First-principles data

Ni₅Zn₂GaB₂ (P4/mbm, #127); DFT (r2SCAN); colour parameter L* 78; a* value -3; yellowness (b*) 11; C* 11
La₂Ni₄Ga₅ (Fmmm, #69); DFT (r2SCAN); colour parameter L* 76; a* value -1; yellowness (b*) 2; C* 3
Ti₂Pt₉Al (P4/mmm, #123); DFT (r2SCAN); colour parameter L* 83; a* value -2; yellowness (b*) 0.00; C* 3
YMg₂Au (F-43m, #216); DFT (r2SCAN); colour parameter L* 68; a* value 11; yellowness (b*) -9; C* 14